First-principles data

[LDA] CaO:Ba (rock salt, 2 Ba_Ca in 16 f.u.), one quasi-random cell, stress-free, space group Fmmm, pseudocubic axes a ≤ b ≤ c, single domain at 0 K and fixed strain (remark: the same calculation in r2SCAN+rVV10 missed its lab check): smallest principal static dielectric constant ε_s,min = 21.0, intermediate principal static dielectric constant = 25.4, highest principal value of the static permittivity tensor = 28.5
[r2SCAN+rVV10 with PBEsol's Born charges and ε∞] (110) SrTiO3/SrZrO3 perovskite SL, 3/1 stacking of cation planes, stress-free, space group P21, pseudocubic axes a ≤ b, single domain, 0 K, fixed strain (remark: this method missed its lab check; the cell is polar, so this may be a frozen ferroelectric's response; omits the quantum motion that keeps real SrTiO3 non-polar): smallest principal static dielectric constant ε_s,min = 38.3, intermediate principal static dielectric constant = 85.4, highest principal value of the static permittivity tensor = 131
[GGA-PBEsol] (In, Mo) co-doped rutile TiO2 with 2 In and 1 Mo on Ti sites in 16 formula units, lowest-energy ordering found, stress-free lattice, symmetry P1, ideal rutile axes chosen so that a ≤ b, single domain, mechanically clamped response at 0 K (remark: the same calculation in r2SCAN+rVV10 missed its lab check; the rutile cell can't hold a distortion that may lower it; undoped rutile TiO2 comes out much too soft): smallest principal static dielectric constant ε_s,min = 50.7, intermediate principal static dielectric constant = 122, highest principal value of the static permittivity tensor = 221